DFT results

- hexagonal ordered TaAs0.5P0.5(11-20) surface (space group P-6m2), slab thickness = 5.0 Å: DFT-PBE WF 4.45 eV
- BiSbTe3, neutral Bi-on-Te antisite (next to 2 Bi and 1 Sb) in a sheet, 20-atom cell: PBE+D3(BJ) (remark: doubtful) WF 5.14 eV
- rhombohedral RhRu(11-20) surface (space group R-3m), slab thickness = 8.1 Å: PW91 WF 4.42 eV
- orthorhombic NiPtTi2Si2(100) surface (space group Pmn2_1), slab thickness = 3.7 Å: r²SCAN+rVV10 WF 4.48 eV